## V5BiO10 (C2/m)
r2SCAN+U results
nearest neighbours (V–O): 1.77 Å
nearest neighbours (Bi–O): 2.42 Å

## MgMnSi (P4/nmm)
r²SCAN results
nearest neighbours (Mn–Si): 2.49 Å
nearest neighbours (Mg–Si): 2.74 Å

## MgSr4Ba5 (P4/mmm)
r²SCAN results
nearest neighbours (Ba–Mg): 3.75 Å
nearest neighbours (Ba–Ba): 4.28 Å
nearest neighbours (Sr–Sr): 4.28 Å

## Zn6Ca11Sb12 (C2/m)
r2SCAN+rVV10 results
nearest neighbours (Zn–Sb): 2.63 Å
nearest neighbours (Sb–Sb): 2.80 Å
nearest neighbours (Ca–Sb): 3.08 Å

## Ir5RhNb2 (Pbam)
r²SCAN results
nearest neighbours (Ir–Ir): 2.74 Å
nearest neighbours (Nb–Ir): 2.75 Å
nearest neighbours (Rh–Ir): 2.75 Å

## AgCuBr4 (C2/c)
r2SCAN+U+rVV10 results
nearest neighbours (Cu–Br): 2.40 Å
nearest neighbours (Ag–Br): 2.57 Å

## Zn2YNaF8 (I422)
r²SCAN results
nearest neighbours (Zn–F): 1.96 Å
nearest neighbours (Y–F): 2.27 Å
nearest neighbours (Na–F): 2.37 Å

## AgZnS2O8 (C2/m)
r²SCAN results
nearest neighbours (S–O): 1.46 Å
nearest neighbours (Zn–O): 2.01 Å
nearest neighbours (Ag–O): 2.12 Å

## PuEr2Na3S6 (C2/m)
r²SCAN results
nearest neighbours (Er–S): 2.73 Å
nearest neighbours (Pu–S): 2.79 Å
nearest neighbours (Na–S): 2.87 Å

## Sc3Hf4Zr (Pmm2)
r²SCAN results
nearest neighbours (Sc–Sc): 2.87 Å
nearest neighbours (Sc–Zr): 2.87 Å
nearest neighbours (Hf–Zr): 2.94 Å
nearest neighbours (Sc–Hf): 3.00 Å

## AgPbSe2O6 (C2/c)
r²SCAN results
nearest neighbours (Se–O): 1.68 Å
nearest neighbours (Ag–O): 2.14 Å
nearest neighbours (Pb–O): 2.58 Å

## Co2YSr3O8 (Pm)
r2SCAN+U results
nearest neighbours (Co–O): 1.89 Å
nearest neighbours (Y–O): 2.30 Å
nearest neighbours (Sr–O): 2.41 Å

## NiTiC (P-62m)
r²SCAN results
nearest neighbours (Ni–C): 2.12 Å
nearest neighbours (Ti–C): 2.28 Å

## MnMg3I8 (R-3m)
r2SCAN+U+rVV10 results
nearest neighbours (Mg–I): 2.92 Å
nearest neighbours (Mn–I): 2.92 Å

## Au2Ag7 (P-62m)
r²SCAN results
nearest neighbours (Ag–Au): 2.78 Å
nearest neighbours (Ag–Ag): 2.83 Å

## PdSr8Ge2 (C2/m)
r²SCAN results
nearest neighbours (Sr–Ge): 3.16 Å
nearest neighbours (Sr–Pd): 3.24 Å

## HfTl2Se3 (P21/m)
r2SCAN+rVV10 results
nearest neighbours (Hf–Se): 2.58 Å
nearest neighbours (Tl–Se): 3.07 Å

## HfKH2Cl8 (P-1)
r2SCAN+rVV10 results
nearest neighbours (H–Cl): 1.31 Å
nearest neighbours (Hf–Cl): 2.41 Å
nearest neighbours (K–Cl): 3.11 Å

## Cu2LaNaF8 (I422)
r²SCAN results
nearest neighbours (Cu–F): 1.89 Å
nearest neighbours (La–F): 2.42 Å
nearest neighbours (Na–F): 2.43 Å

## ZnPt3Ba2 (Pmm2)
r²SCAN results
nearest neighbours (Pt–Zn): 2.50 Å
nearest neighbours (Pt–Pt): 2.60 Å
nearest neighbours (Ba–Pt): 3.37 Å

## GaPt2Sc (Cmcm)
r²SCAN results
nearest neighbours (Pt–Ga): 2.54 Å
nearest neighbours (Sc–Pt): 2.84 Å

## CuCa2O2I2 (I4/mmm)
r2SCAN+rVV10 results
nearest neighbours (Cu–O): 1.95 Å
nearest neighbours (Ca–O): 2.48 Å
nearest neighbours (Cu–I): 3.21 Å

## RhNi7Fe4 (P-1)
r²SCAN results
nearest neighbours (Fe–Ni): 2.40 Å
nearest neighbours (Ni–Ni): 2.50 Å
nearest neighbours (Ni–Rh): 2.52 Å

## CsAuI2Cl2 (P21/c)
r2SCAN+rVV10 results
nearest neighbours (Au–Cl): 2.31 Å
nearest neighbours (Au–I): 2.64 Å
nearest neighbours (Cs–Cl): 3.54 Å